{"formula": "hexagonal silicon carbide", "sg": "P6₃mc", "case": "F replacing C at an edge-type threading dislocation with an a-type Burgers vector, 4H, Burgers vector b = 1/3⟨11-20⟩, dislocation line ∥ [0001], (11̄00) glide plane, most stable core found, one defect every 10.1 Å along the dislocation", "xc": "r2SCAN", "nearest-neighbour distance of F in the bulk, charge state +1 [angstrom]": 1.78, "Lowdin charge of F, bulk defect in charge state +1 [e]": -0.41}